Simulation summary

Crystal & Symmetry & Case & Method & Remark & Result \\
\hline
CoSn$_{2}$ (100) on top of ZnO (10$\bar{1}$0) & - & - & r²SCAN+rVV10 with HSE06 band edges & this method failed a lab check: a barrier's change between two metals on one substrate & electron barrier 0.00339 eV; hole barrier 2.52 eV \\
NbC (100) on MgO (100), coincidence cell 2 & - & - & r²SCAN+rVV10 & - & shortest distance across 2.50 Å; interface dipole 1.04 eV \\
O$_{4}$Y$_{2}$ & P2$_{1}$/c, No. 14 & - & G₀W₀@r²SCAN (with r²SCAN's spin-orbit coupling added) & - & theoretical least direct gap by G0W0 with spin-orbit coupling 6.56 eV; theoretical excess of the least direct gap over the band gap by G0W0 with spin-orbit coupling 0.16 eV \\
PdCu$_{3}$ (100) on BeTe (100) & - & - & r²SCAN+rVV10 & - & shortest distance across 2.24 Å; interface dipole -0.139 eV \\
P-3m1 MgCl2(0001) on P-3m1 Hf2N2S(0001) & - & - & r²SCAN+rVV10 with HSE06 band edges & - & valence offset (film less substrate) -3.87 eV; conduction offset (film less substrate) 1.38 eV \\
Nb$_{2}$AlC (0001) on top of AlF$_{3}$ (0001) & - & - & r²SCAN+rVV10 with HSE06 band edges & this method failed a lab check: a barrier's change between two metals on one substrate & electron barrier 2.43 eV; hole barrier 8.31 eV \\
In$_{0.4375}$Ga$_{0.5625}$As$_{0.1875}$P$_{0.8125}$–Al$_{0.875}$In$_{0.125}$P heterointerface, strained to GaAs (001) & - & - & HSE06+SOC & - & electron barrier from the first layer into the second -0.265 eV; hole barrier from the first layer into the second 0.474 eV; theoretical first layer's gap 1.74 eV; theoretical second layer's gap 1.95 eV \\
Zr$_{3}$Te (110) on top of BeS (110) & - & - & r²SCAN+rVV10 with HSE06 band edges & this method failed a lab check: a barrier's change between two metals on one substrate & electron barrier 0.879 eV; hole barrier 3.20 eV \\
Zr9O10 & C2 & compare: mixture & RPBE against the same mixture relaxed again & - & energy in RPBE above the mixture of its competing phases 44 meV per atom \\
Au (111) on rhombohedral perovskite-type LaAlO$_{3}$ (10$\bar{1}$0) & - & - & r²SCAN+rVV10 & - & spacing 1.93 Å \\
La$_{2}$Si$_{2}$O$_{7}$ (011) on GdTaO$_{4}$ (001) & - & - & r²SCAN+rVV10 & - & work of separation 1.08 J/m²; shortest distance across 2.20 Å; interface dipole -1.98 eV \\
CaF$_{2}$ (111) covered by Na$_{2}$O (111) & - & - & r²SCAN+rVV10 with HSE06 band edges & - & valence offset (film less substrate) 4.13 eV; conduction offset (film less substrate) -1.77 eV \\
Ge$_{0.8125}$Si$_{0.1875}$–Ge$_{0.03125}$Si$_{0.96875}$ heterointerface, strained to Si (001) & - & - & HSE06+SOC & - & electron barrier from the first layer into the second -0.291 eV; hole barrier from the first layer into the second 0.818 eV; theoretical first layer's gap 0.571 eV; theoretical second layer's gap 1.10 eV \\
AlBeCuS$_{7}$Si$_{2}$ & P3$_{1}$, No. 144 & - & HSE06 & - & theoretical least direct gap 2.73 eV \\
CdTe (100) covered by LiH (100) & - & - & r²SCAN+rVV10 with HSE06 band edges & - & valence offset (film less substrate) -1.08 eV; conduction offset (film less substrate) 1.59 eV \\
InPt$_{3}$Sn (10$\bar{1}$7) & R$\bar{3}$m, No. 166 & - & r2SCAN & - & surface energy 1.18 J/m² \\
YCu$_{5}$ (0001) on top of Mg$_{4}$Nb$_{2}$O$_{9}$ (0001) & - & - & r²SCAN+rVV10 with HSE06 band edges & this method failed a lab check: a barrier's change between two metals on one substrate & electron barrier 0.373 eV; hole barrier 4.87 eV \\
BiGaHf$_{2}$O$_{8}$ & P2, No. 3 & - & r2SCAN & - & volume 11.9 Å³ per atom \\
WSi$_{2}$ (110)/ML BiOCl & - & - & r²SCAN+rVV10 & the sheet didn't stay whole & unrelaxed work of separation 0.516 J/m²; spacing 2.85 Å; work function of the contact 4.32 eV; change of vacuum level on adding the sheet -0.0854 eV \\
Mg (0001) on NiGe (001) & - & - & r²SCAN+rVV10 & - & work of separation 2.16 J/m²; shortest distance across 2.62 Å; contact potential -0.680 eV \\
Fm-3m LiF(100) on R-3m GaGeTe(0001) & - & - & r²SCAN+rVV10 & - & work of separation 0.203 J/m²; shortest distance across 3.30 Å; interface dipole 0.0511 eV \\
BiI$_{3}$ (0001) on BaMg$_{2}$P$_{2}$ (0001) & - & - & r²SCAN+rVV10 & - & work of separation 0.342 J/m²; shortest distance across 3.01 Å; interface dipole -0.103 eV \\
Pt$_{3}$Au deposited on a-ZrO$_{2}$ & - & - & r²SCAN with HSE06 band edges & a learned potential made the glass; doubtful & hole barrier 2.89 eV \\
TiSi$_{2}$ (010) [Cmcm] on SrTiO$_{3}$ (100) & - & - & r²SCAN+rVV10 & - & shortest distance across 1.76 Å; interface dipole 0.0992 eV \\